We ran r²SCAN molecular dynamics on one impact of a neutral 50 eV Ar atom on bare TiN(100) (incident along the normal, aimed at a point 0.1 Å from the highest atom, which is N, on a line that passes 0.10 Å from N at the top and 0.10 Å from Ti 2.2 Å below the top, slab at 0 K, depths below the host's highest atom, negative above it) (remark: one trajectory, not a mean) and found that its gain in potential energy (at 232.3 fs) is 18.47 eV and its gain in potential energy (at 522.6 fs) is 9.75 eV.
When a Ga atom (bonded to 4 O; to 6 O without the defect; 2.18 Å from the defect) at an O vacancy with one H 3.4 Å away (charge +1; as H on metal; the missing O was bonded to 1 In and 3 Ga; the metals nearest to the vacant site are Ga at 1.8 Å, Ga at 2.0 Å, Ga at 2.2 Å, In at 2.7 Å and Ga at 3.3 Å) in amorphous oxide of In and Ga in the atomic ratio 1:2 is calculated with LAK on r²SCAN geometries (remark: such values missed their lab check; a learned potential made the glass), the quadrupole coupling C_Q of ⁷¹Ga is 16.7 MHz.
When Ti on Si's site next to interstitial H in 4H-SiC in P63mc (on the quasi-cubic site of Si, net spin 0 μB at charge +1 and 1 μB at charge 0) is calculated with HISS (remark: one charge is never the lowest (negative U); such values missed their lab check), the relaxation energy (charge +1, from the geometry of charge 0) is 0.73 eV and the relaxation energy (charge 0, from the geometry of charge +1) is 0.69 eV.
We ran r²SCAN + T-matrix and Boltzmann transport on the W_i defect in c-boron nitride (uncharged) (remark: this method missed its lab check; rough, as it's largely extrapolated to long waves) and found that its lattice thermal conductivity at 300 K (1e21 defects/cm³) is 35.4 W/(m K).
We ran HISS on Bi on Y's site in cubic Y2O3 in Ia-3 (on the Y site with 6 O neighbours at a mean 2.28 Å, net spin 1 μB at charge +1 and 0 μB at charge 0) (remark: one charge is never the lowest (negative U)) and found that its mass-weighted displacement ΔQ between the charge states (+1/0) is 1.57 amu^½ Å and its largest displacement of an atom between the charge states (+1/0) is 0.13 Å.
We ran RPBE on substitutional Mn on a Ti site at the C54 TiSi2(001)/Si-terminated 3C-SiC(111) coincidence interface (area per solute 0.59 nm², commensurate at 3:7 surface cells, twist angle of 10.7°, in-plane strains of 1.6% and 1% in SiC, lattice axes labelled a < b < c) (remark: the same calculation in r2SCAN missed its lab check; an idealized interface, with no sites tried inside the SiC) and found that its Rice-Wang change in the work of separation per solute atom (negative if embrittling) (solute on the TiSi2 fracture surface) is 0.16 eV.
We ran B3LYP-D4/C-PCM with no outer waters on the aqueous species Ir(C6H5N3)(OH)(H2O)4²⁺ (octahedral, singlet, ligand bound by 1 ring N, protonated at ring N; ligand, in any protonation state: benzotriazole) and found that its bond length from Ir to the ligand's ring N is 2.004 Å, its bond length from Ir to hydroxide is 1.997 Å, its shortest bond length from Ir to water is 2.065 Å and its longest bond length from Ir to water is 2.134 Å.
When the aqueous cleavage of the Si-O bond of Si(C(CH3)3)(OH)2-OSiH3 (a cluster model of a low-k film or a silane's monolayer) by water (helped by H3PO4) (3 extra explicit H2O, [etchant] = 1 M, associative pathway) is calculated with PBE0-D3(BJ)/SMD//B3LYP-D4 (remark: this method missed its lab check; in ωB97M-V/SMD it lies below a neighboring minimum, so is no barrier from that side; a structure keeps a stray imaginary mode), the Gibbs energy of the second transition state relative to the separated reactants (Si-O breaks and H transfer, 25 °C) is 110.8 kJ/mol.
We ran CCSD(T)//ωB97X-D3(BJ) on the gas-phase ion-pair formation e⁻ + AsH(OiPr)2 → AsH(OiPr)⁻ + OiPr⁺ (rearranged) + e⁻ (remark: not checked against measurements) and found that its thermochemical threshold energy at 0 K is 7.87 eV.
We ran r²SCAN+rVV10 on the band of the Si-N stretch of NH2 bonded to Hf and Si (mixed with the motion of the slab's own bonds; symmetric Si-N stretch of N bonded to Hf and two Si; 5 modes per cell) at the reacting site after the step N-HfCl2(NH2)* + NH3 → N-HfCl(NH2)2* + HCl (earlier: HfCl4 binds at N-H and loses Cl as HCl, then NH3 replaces the grafted group's Cl with NH2, releasing HCl) on β-Si3N4(0001) with 6.0 NH2 and 6.0 NH per nm² (1.5 nm² cell) (remark: the product may have lower forms) and found that its mean length of the stretching bonds is 1.754 Å and its Cartesian force constant between the bond's two atoms (along the bond) is 17.1 eV/Å².
We ran HSE06-D3(BJ)//r²SCAN+rVV10 on the etch step (*Ge)2(*GeH)Ge(OH) + HF(g) + HF(g) → (*Ge)(*GeH)GeF(OH) + *GeH + HF(g) (HF breaking the Ge-Ge back bond, with a second HF as the proton's relay) on Ge(100)-(2×1) surface with one OH and one H per dimer (all OH on the same side of the dimer row) (at the Ge coordinated before reaction to one O (1.80 Å) and three Ge (2.44, 2.45, 2.52 Å), the 2.44 Å bond breaking, 1.28 nm² cell) (remark: its k-points omit Γ, so the gap may be too wide) and found that its calculated gap of the thin slab with its surface states (before the step) is 1.77 eV, its highest occupied level of the slab (before the step, relative to vacuum) is -5.31 eV, its lowest unoccupied level of the slab (before the step, relative to vacuum) is -3.54 eV, its calculated gap of the thin slab with its surface states (after the step, with any gaseous product gone) is 1.79 eV, its highest occupied level of the slab (after the step, with any gaseous product gone, relative to vacuum) is -5.67 eV and its lowest unoccupied level of the slab (after the step, with any gaseous product gone, relative to vacuum) is -3.89 eV.
When Re on Mg's site in MgO in Fm-3m (net spin 1 μB at charge 0 and 0 μB at charge -1) is calculated with DFT (r2SCAN) (remark: this method missed its lab check), the transition level above valence band (0/-1) is 4.75 eV and the transition level below conduction band (0/-1) is 0.94 eV.